DFT results

zincblende GeSi, point defect Sr_Si, ordered model, charge state 0, off-center Sr after relaxation, akin to a vacancy–interstitial complex, defect density 1e20 cm^-3 | r2SCAN + T-matrix and Boltzmann transport (remark: this method missed its lab check; rough, as its electronic state depends on the k-points; the real, disordered material conducts heat much less well; rough, as an atom is too loosely held to be harmonic; sensitive to a small gap between the defect's levels) | ⟨τph-def⁻¹⟩ at 0.5 THz 0.13 ns⁻¹ | ⟨τph-def⁻¹⟩ at 1 THz 100 ns⁻¹ | ⟨τph-def⁻¹⟩ at 1.5 THz 110 ns⁻¹ | ⟨τph-def⁻¹⟩ at 2 THz 98 ns⁻¹ | ⟨τph-def⁻¹⟩ at 3 THz 140 ns⁻¹ | ⟨τph-def⁻¹⟩ at 4 THz 120 ns⁻¹
cubic diamond (carbon), point defect F_i, charge state -1, free-carrier scattering neglected, defect concentration 1 × 10²⁰ cm⁻³ | HSE06 (partly with r2SCAN force constants) + T-matrix and Boltzmann transport (remark: the same calculation in r2SCAN missed its lab check on dopants that give free carriers; from a small supercell, whose images affect the defect strongly; rough, as an atom is too loosely held to be harmonic) | ⟨τph-def⁻¹⟩ at 4 THz 2.1 ns⁻¹ | ⟨τph-def⁻¹⟩ at 6 THz 0.95 ns⁻¹ | ⟨τph-def⁻¹⟩ at 8 THz 2.2 ns⁻¹ | ⟨τph-def⁻¹⟩ at 12 THz 12 ns⁻¹ | ⟨τph-def⁻¹⟩ at 16 THz 77 ns⁻¹ | ⟨τph-def⁻¹⟩ at 24 THz 110 ns⁻¹